| crystal | symmetry | system | theory | result |
|---|---|---|---|---|
| lanthanum yttrium oxide La3YO6 | Cm | - | DFT (r2SCAN) | maximum zone-centre vibrational frequency of the computational cell 546.5 cm⁻¹; ΔH_mix relative to La2O3 (P-3m1) and Y2O3 (P-3m1) 19.90 meV/atom |
| calcium lanthanum niobium oxide Ca2LaNbO6 | R3 | +1% biaxial strain in the (0001) plane | DFT-PBEsol | total energy per atom referenced to zero strain 2.144 meV/atom; mean in-plane normal stress in the tension-positive convention 2.428 GPa |
| TiAu2 | I4/mmm | -2.4% biaxial strain in the (100) plane | mBEEF | density of states within about 0.2 eV of the Fermi energy 0.441 states/eV per atom; mean Fermi velocity ⟨v_F⟩ 2.970 10⁵ m/s; spin polarisation near the Fermi level 38.53 %; largest local magnetic moment (spin contribution) 0.396 μB |
| ordered Hf0.25Zr0.25Ti0.5Si | Pm | - | hybrid DFT (HSE06) | volume per atom 15.9 Å3/atom |